Computed values

We ran GW (G₀W₀@PBE) on orthorhombic Sc3GaN4 (No. 65) and found that its calculated bandgap is 1.44 eV.
When trigonal GaAl2Sb3 (No. 156) is calculated with HSE06@PBE, the calculated bandgap is 0.95 eV.